Formula & Symmetry & Functional & Remark & Result \\
\hline
C$_{6}$H$_{8}$Cl$_{3}$NO & P2$_{1}$/c, No. 14 & HSE & - & calculated minimum direct band gap 4.71 eV; calculated band gap in the presence of spin-orbit coupling 4.62 eV \\
LaBi$_{2}$TaO$_{7}$ & Imma, No. 74 & r²SCAN & - & calculated minimum direct band gap 2.31 eV; calculated band gap in the presence of spin-orbit coupling 1.51 eV \\
HfSnSe$_{3}$ & Pnma, No. 62 & HSE & - & calculated minimum direct band gap 1.35 eV; calculated band gap in the presence of spin-orbit coupling 1.31 eV; calculated lowest direct bandgap including spin-orbit interaction 1.33 eV \\
BaMn2(PO4)2 & R-3 & HSE & - & calculated minimum direct band gap 5.85 eV \\
manganic fluoride & C2/c, No. 15 & GW (G0W0 from HSE06) & - & calculated minimum direct band gap 4.13 eV; calculated band gap in the presence of spin-orbit coupling 4.13 eV; VBM splitting between the two spin channels 3.19 eV; energy separation between the spin-up and spin-down conduction band minima 2.44 eV; renormalisation factor Z at the valence-band maximum 0.76; quasiparticle residue at the bottom of the conduction band 0.76 \\
Tl$_{2}$CoGeO$_{6}$ & R3, No. 146 & r2SCAN+U & - & calculated minimum direct band gap 0.32 eV; calculated band gap in the presence of spin-orbit coupling 0.33 eV \\
BaTi$_{2}$F$_{10}$ & C2/c, No. 15 & HSE & - & calculated minimum direct band gap 6.20 eV; calculated band gap in the presence of spin-orbit coupling 6.20 eV \\
Tl$_{3}$Y$_{3}$SnS$_{8}$ & R$\bar{3}$m, No. 166 & HSE & - & calculated minimum direct band gap 0.71 eV; calculated band gap in the presence of spin-orbit coupling 0.67 eV; calculated lowest direct bandgap including spin-orbit interaction 0.70 eV \\
CdZnS2 & Cm & HSE & - & calculated minimum direct band gap 2.55 eV; calculated band gap in the presence of spin-orbit coupling 2.54 eV \\
C$_{13}$H$_{8}$O$_{3}$S & C2/c, No. 15 & HSE & - & calculated minimum direct band gap 3.64 eV; calculated band gap in the presence of spin-orbit coupling 3.64 eV \\
Ta$_{4}$Co$_{5}$As$_{5}$ & I$\bar{4}$, No. 82 & GW (G0W0 from r2SCAN) & - & calculated minimum direct band gap 1.46 eV; renormalisation factor Z at the valence-band maximum 0.70; quasiparticle residue at the bottom of the conduction band 0.76; calculated band gap in the presence of spin-orbit coupling 1.40 eV; calculated lowest direct bandgap including spin-orbit interaction 1.46 eV \\
In$_{2}$AlCrTe$_{6}$ & C2/c, No. 15 & HSE & - & calculated minimum direct band gap 0.76 eV; calculated band gap in the presence of spin-orbit coupling 0.60 eV \\
MoErB4 & Pbam & GW (G0W0 from r2SCAN) & 4f levels left out & calculated minimum direct band gap 0.54 eV; renormalisation factor Z at the valence-band maximum 0.75; quasiparticle residue at the bottom of the conduction band 0.77 \\
CdGa$_{2}$Se$_{3}$S & P1, No. 1 & HSE & - & calculated minimum direct band gap 2.62 eV; calculated band gap in the presence of spin-orbit coupling 2.52 eV \\
NHS$_{2}$O$_{4}$F$_{2}$ & P2$_{1}$, No. 4 & HSE & - & calculated minimum direct band gap 8.28 eV; calculated band gap in the presence of spin-orbit coupling 8.19 eV \\
CsAgCdBr$_{4}$ & P2$_{1}$/m, No. 11 & HSE & - & calculated minimum direct band gap 3.34 eV; calculated band gap in the presence of spin-orbit coupling 3.30 eV \\